TiSi2 (Fddd), substrate-free layer, 1.24 nm thick, parallel to the (111) plane, a < b < c setting, 20 atomic layers, Si-terminated on both faces with the cut 0.28 Å above the next Si layer, ordered H adlayer of 4.4 atoms/nm² on the top face
functional: PBEsol on rescaled r2SCAN geometries
N(EF) per atom of the conductor: 0.404 states/(eV atom)

Mn at the Rh(111)/TaN(0001) coincidence interface with N-terminated WC-type TaN, areal solute density 1/1.00 nm⁻², commensurate 16:13 surface cells, θ = 13.9°, ε(TaN) = 1.5%, 1.5%
functional: RPBE
remark: not checked against measurements; an idealized interface, with no sites tried inside the TaN
E_seg,min (from a bulk Rh substitutional site, negative if bound): -0.53 eV

one CH4 molecule on free-standing monolayer h-BN with a 13-atom hole (the three rings about one B) whose 9 rim atoms each carry one H
functional: HSE06-D3(BJ) on r2SCAN+rVV10 geometries
remark: r2SCAN+rVV10 missed its lab check on the few such cases measured
adsorption energy (in its physisorption well on the way out, negative if bound): -0.208 eV
adsorption energy (in its physisorption well on the way in, negative if bound): -0.205 eV

GaN, Sn_{Ga}–In_{Ga} center, charge +1, atom: N with 2 Ga at 1.94 to 1.95 Å, 1 Sn at 2.04 Å and 1 In at 2.13 Å, 2.0 Å from the defect
functional: HSE06 ΔSCF on r2SCAN geometries
remark: such values missed their lab check
N 1s BE shift vs. pristine crystal: 0.61 eV

an O vacancy near the interface of Al2O3 on Al0.25Ga0.75N(0001), 0.8 Å into the amorphous Al2O3 from interface 1, the Ga face, (0001), of Al0.25Ga0.75N against Al2O3, at a site bonded to 2 Al + 1 Ga, Fermi level at the VBM of Al0.25Ga0.75N, against O2 molecules
functional: HSE06
remark: one site in one model; a lower structure may be missing; not checked against measurements
defect formation energy E_f for q = +2: 0.89 eV

TiN (Fm-3m), point defect Bi_{N}, rich limits from the elemental reference phases or the onset of spontaneous vacancy formation, neglecting secondary compound phases
functional: r2SCAN
remark: not checked against measurements
solution energy of Bi under Ti-rich conditions, relative to bulk Bi: 10.30 eV
solution energy of Bi under N-rich conditions, relative to bulk Bi: 12.52 eV

CdTe, point defect Ru_{Cd}, total magnetic moment 1 μB for q = +1 and 2 μB for q = 0, metastable configuration at q = 0
functional: r2SCAN
configuration-coordinate difference ΔQ between the q = +1 and q = 0 equilibrium geometries: 7.70 amu^½ Å
maximum atomic displacement between charge states +1 and 0: 0.21 Å

bare monoclinic WO3(001), ordered monolayer of C6H6O (R-OH → RO* + H*, R = phenyl, H* on a surface anion)
functional: optB88-vdW on rev-vdW-DF2 geometries
remark: not checked against measurements; a small difference, which magnifies errors; at one density or more, protons moved, so the layer isn't quite the equation's product
reaction energy per additional molecule as coverage goes from 1.84 to 3.69 nm⁻² (negative if favourable): -1.7 eV

VSi2 (P6222), free-standing 2.32 nm thick (0001) film, 11 atomic layers
functional: RPBE on rescaled r2SCAN geometries
largest atomic moment, m_max: 1.18 μ_B
minimum local magnetic moment (negative if antiparallel to the largest): -0.01 μ_B
summed site magnetic moments Σm_i per 33-atom cell: 2.92 μ_B

Hf0.5Zr0.5O2:Y,Mo (12.5 and 6.25 cat%, respectively) in the monoclinic P21/c phase, cell and ions relaxed to zero stress, single Hf13Zr13Y4Mo2O64 SQS cell
functional: r2SCAN+rVV10
average Bader charge of Y: 2.24 e
average Bader charge of Hf: 2.72 e
average Bader charge of Zr: 2.68 e
average Bader charge of Mo: 2.85 e
average Bader charge of O: -1.32 e

hexagonal La2O3, Sr_{La}–Si_{La} center, lowest-energy configuration for each charge state
functional: DD-r2SCAN
remark: not checked against measurements
relaxation volume ΔV_rel of the 0 charge state: -3.4 Å3
formation energy sensitivity to equibiaxial tensile strain in the (001) plane for the defect with charge 0, ∂E_form/∂ε: 266 meV/%
rate of change of the formation energy with uniaxial-stress tensile strain along [100], q = 0, lowest value over orientations: 45 meV/%
dE_f/dε for uniaxial stress ∥ [100] (ε > 0 in tension, q = 0, max. over orientations): 54 meV/%

overall reaction MoF6(g) + 21/2 SiH2I2(g) -> MoSi2(s) + 3/2 SiF4(g) + 7 SiHI3(g) + 7 H2(g)
functional: RPBE//rev-vdW-DF2
remark: this method missed its lab check, putting depositions too far uphill
electronic contribution to the reaction energy: -6.98 eV
Gibbs reaction energy at 200 °C, all gases at 1 bar each: -8.62 eV
Gibbs reaction energy at 300 °C, all gases at 1 bar each: -8.92 eV
Gibbs reaction energy at 400 °C, all gases at 1 bar each: -9.25 eV

zinc-blende ZnS(110) slab bearing two intact H2S, one SH and one H for every three surface Zn atoms, band of the antisymmetric Hf-Cl stretch of Cl bonded to Hf (one mode per cell) at the reacting site after the step S-H* + HfCl4 → S-HfCl3* + HCl, cell area 1.2 nm²
functional: rev-vdW-DF2
remark: the product may have lower forms
⟨d⟩ of the stretching bonds: 2.356 Å

Re_5/TiC(100) (clean surface), lowest-energy isomer identified, without surface reaction
functional: RPBE
remark: the same calculation in r2SCAN+rVV10 missed its lab check
energy per atom to break the cluster up completely into isolated adatoms on the surface: 1.30 eV
detachment energy of one atom to an isolated adatom: 0.97 eV
energy per atom relative to the bulk metal: 1.76 eV
Eb = (E_slab + n E_atom − E_cluster/slab)/n: 5.28 eV
dissociation energy into adsorbed 3-atom and 2-atom clusters: 3.54 eV

unmodified platinum (111), ordered monolayer of the phosphonic acid C7H9O3P (R-PO(OH)2 → RPO3H* + ½ H2, R = benzyl)
functional: BEEF-vdW on rev-vdW-DF2 geometries
remark: not checked against measurements; a small difference, which magnifies errors; at one density or more, includes a rearrangement of the surface
reaction energy per additional molecule as coverage goes from 3.75 to 4.28 nm⁻² (negative if favourable): 1.2 eV

W(110) surface carrying 7.1 adsorbed sulfur atoms per nm², with no termination before adsorption, reaction S(g) → S(surface), 0.85 nm² surface cell
functional: RPBE//r2SCAN+rVV10
remark: r2SCAN+rVV10 missed its lab check
mean energy of reaction for building up this coverage from zero: -5.51 eV

HfSiO4 (I41/amd), Al on Si's site next to P on Si's site, charge +1, spin 1/2, about Cs symmetry, nucleus: Hf with 8 O at 2.06 to 2.29 Å, 2.2 Å from the atom with the most spin
functional: HSE06
Voronoi spin population of the atom: -0.009 electrons
Np↑ − Np↓ in the atom's PAW sphere: -0.001 electrons
Nd↑ − Nd↓ in the atom's PAW sphere: -0.009 electrons

missing W atom near the interface between an amorphous HfO2 overlayer and monolayer WSe2, in monolayer WSe2, 3.2 Å from interface 1, coordinated by 6 Se
functional: HSE06+D3(BJ)
remark: one site in one model; the carrier is trapped on other atoms nearby; the defect moves or rebonds away from this site
net spin moment of the cell at charge +1: 1 μ_B
d_min(Se–Se) across the vacancy, q = +1: 2.98 Å
largest atomic Hirshfeld spin population, on W, charge state +1: 0.38 μ_B

Cu(CH2N5)2(OH)(H2O)2⁻ (aq), square pyramidal, doublet, ligand bound by 2 ring N; ligand, in any protonation state: 5-aminotetrazolate
functional: B3LYP-D4/C-PCM with no outer waters
O–H bond length of the H with the most positive partial charge: 0.971 Å
zero-point energy: 442.2 kJ mol⁻¹
coordination number of copper: 5

couple [WOF4(H2O)]⁻(aq)/[WF4(OH)2]²⁻(aq)
functional: ωB97M-V/SMD//B3LYP-D4 with 12 explicit outer waters
remark: the method's mean absolute error on like measurements is 0.19 V
standard reduction potential vs. SHE: -1.06 V

4H-SiC, V_{Si}–C_{Si} center, hk configuration on Si sites, total magnetic moment 2 μ_B for q = -2 and 1 μ_B for q = -3
functional: HSE06
remark: the spin is unsure; such values missed their lab check
FWHM at 0 K of the luminescence from hole capture by a centre of charge -3: 0.34 eV

indium zinc oxide (amorphous, 2 In per 1 Zn), Zn atom (neighbours O at 1.96, 2.00, 2.06 and 2.14 Å; H at 1.67 Å; nearest metal In at 3.00 Å; 1.67 Å from the defect) at interstitial H (charge -1; as H on metal; nearest metals Zn at 1.7 Å, In at 1.9 Å, In at 2.7 Å, In at 3.1 Å and In at 3.2 Å)
functional: LAK ΔSCF on r2SCAN geometries
remark: not checked against measurements; a learned potential made the glass; usually not the lowest form at this charge; without the cell's charged background, about 0.2 eV higher per unit of positive charge
Zn 2p binding energy relative to the average for zinc in the defect-free film: -0.43 eV

amorphous mixed oxide of indium, gallium and zinc in the atomic proportions 10:1:1, In atom (bonded to 6 O; 3.97 Å from the defect) at an O vacancy with one H 3.3 Å away (charge -1; as H on metal; the missing O was bonded to 2 Ga and 1 Zn; the metals nearest to the vacant site are Ga at 1.6 Å, In at 2.0 Å, Ga at 2.2 Å, Zn at 3.3 Å and In at 3.7 Å)
functional: HSE06 on r2SCAN geometries
remark: such values missed their lab check, which had only other elements; a learned potential made the glass; it may ionize in a larger cell; metals trap two of the electrons, and in HSE06 such forms are almost never as stable as charge +1; includes a lasting rearrangement of the glass
quadrupole coupling constant C_Q of ¹¹⁵In: 60 MHz

Ta(NMe2)5 adsorbed on fluorinated β-Ga2O3(010), with 2.9 terminal F and 8.7 bridging F per nm², associative (non-dissociative) adsorption at 0.73 nm⁻²
functional: HSE06-D3//r2SCAN+rVV10
remark: not checked against measurements; partly dissociated, with a bond stretched by over 18%; the surface is metastable, as it has a lower form; a bond of the surface opens
adsorption energy (negative if bound): -2.81 eV